DFT results

r2SCAN run on tetragonal V₃Cr₂OsSi₂ (space group P4̄m2) finished: density = 8.20 g/cm³, cohesive energy = 5.20 eV/atom, states at Fermi level = 0.49 per eV per atom
PBE run on rhombohedral Lu₂O₃ (space group R3̄c), treated as non-magnetic finished: density = 9.48 g/cm³, cohesive energy = 7.02 eV/atom [measured: Lu2O3 (Ia-3): density 9.41 g/cm³]
r2SCAN+rVV10 run on Cs2S3 (space group Cmc21) finished: density = 3.60 g/cm³, energy above competing phases = -43 meV/atom, cohesive energy = 3.18 eV/atom [measured: density 3.47 g/cm³]
r2SCAN run on orthorhombic Hf₂MoRe₃ (space group Ama2) finished: density = 16.18 g/cm³, energy above competing phases = -3 meV/atom, cohesive energy = 7.21 eV/atom, states at Fermi level = 0.84 per eV per atom